Calculated properties

At the PBEsol on r²SCAN geometries level, amorphous La2O3 with one added Ba atom (total charge +2, E_F halfway between the band edges, sample mean over cells with the metal at each cell's lowest-energy site) (remark: not checked against measurements; a learned potential made the glass; the glass settled further in some cells) shows an E_sol vs. bulk Ba of -2.83 eV and an incorporation energy relative to an isolated Ba atom of -4.95 eV.

At the RPBE on rescaled r²SCAN geometries level, one Ar atom captured by the Al monovacancy in cubic IrAl (No. 221) (Ar coordinated by 8 Ir and 6 Al, vacancy formation energy included, Ar referenced to Ar gas and removed Al to elemental Al) (remark: not checked against measurements; the real crystal is probably full of vacancies, unlike this ideal one) shows an E_sol (no ZPE) of 8.58 eV and a solution energy E_sol with r²SCAN ZPE of 8.63 eV.

According to r2SCAN, interstitial Br (Br(i)) in cubic OsAl (No. 221) (ground-state configuration, Br adjacent to 2 Al and 4 Os, for HBr reacting to give dissolved Br and free H2) (remark: not checked against measurements; the small cell strains the interstitial, raising its energy) has an E_sol (no ZPE) of 8.85 eV and a ZPE-corrected solution energy of 8.87 eV.

At the PBEsol on r²SCAN geometries level, Cr incorporated on the Al sublattice (CrAl) in tetragonal Ru2Al3 (No. 139) (lowest-energy inequivalent site) (remark: not checked against measurements) shows a dissolution energy of Cr with elemental bulk Cr and Al as reference states of 1.69 eV.

According to r2SCAN, an interstitial metal impurity, Ni, in hydrogenated amorphous Si with 10 at.% H (total charge -1, E_F halfway between the band edges, sample mean over cells with the metal at each cell's lowest-energy site) (remark: not checked against measurements; a learned potential made the glass; the glass settled further in some cells) has an E_sol vs. bulk Ni of -0.14 eV and an incorporation energy relative to an isolated Ni atom of -4.73 eV.

According to r2SCAN, Y incorporated on the Mo sublattice (YMo) in hexagonal MoP (No. 187) (chemical potentials bounded by the elemental phases or spontaneous vacancy formation, competing compounds not considered) (remark: not checked against measurements) has an Y impurity formation energy in the Mo-rich limit, referenced to bulk Y of 0.45 eV and an Y impurity formation energy in the P-rich limit, referenced to bulk Y of -0.96 eV.

At the PBEsol on r²SCAN geometries level, Re incorporated on the Nb sublattice (ReNb) in tetragonal NbAl3 (No. 139) (chemical potentials bounded by the elemental phases or spontaneous vacancy formation, competing compounds not considered) (remark: not checked against measurements) shows a Re impurity formation energy in the Nb-rich limit, referenced to bulk Re of 1.26 eV and a Re impurity formation energy in the Al-rich limit, referenced to bulk Re of -0.44 eV.

At the PBEsol on rescaled r²SCAN geometries level, Ar trapped at a vacancy in W (Im-3m) (Ar next to 14 W, including the vacancy's formation, Ar taken from Ar gas) (remark: not checked against measurements) shows an E_sol (no ZPE) of 8.94 eV and a solution energy E_sol with r²SCAN ZPE of 8.97 eV.

At the r2SCAN level, Pt incorporated on the Nb sublattice (PtNb) in hexagonal NbB2 (No. 191) (remark: not checked against measurements; the ideal crystal is unstable in this method) shows a dissolution energy of Pt with elemental bulk Pt and Nb as reference states of 3.78 eV.

According to RPBE on r²SCAN geometries, Ir on Hf's site in HfC (Fm-3m) (remark: not checked against measurements) has a dissolution energy of Ir with elemental bulk Ir and Hf as reference states of 4.38 eV.

At the RPBE on r²SCAN geometries level, Pt incorporated on the N sublattice (PtN) in tetragonal Ti2CN (No. 141) (atomically ordered alloy) (remark: not checked against measurements) shows a heat of solution of platinum (references: bulk Pt, N2) of 5.83 eV.

At the r2SCAN level, interstitial P (P(i)) in trigonal Ni2Al3 (No. 164) (ground-state site, kick-out geometry with P on the Al site, P neighbors: 6 Ni and 4 Al, matrix Al shifted off-lattice, P source: PH3, by-product: H2) (remark: not checked against measurements) shows an E_sol (no ZPE) of 0.90 eV and a ZPE-corrected solution energy of 0.71 eV.